| crystal | case | method | remark | In dopant segregation energy referenced to the mid-film position, negative for favorable segregation [eV per In] |
|---|---|---|---|---|
| free-standing (101) slab of tetragonal (P42/nmc) ZrO2 with 6 cation layers | 3.6 × 3.6 × 5.2 Å cell setting, bare surfaces, 2 Zr replaced by In in the topmost cation layer and 1 O removed from the slab per 45 Å² cell | LDA on r2SCAN+rVV10 geometries | the same calculation in r2SCAN+rVV10 missed its lab check; the doped film is only metastable with the dopants in the middle; includes a rearrangement of a face with the dopants in the middle | -0.607 |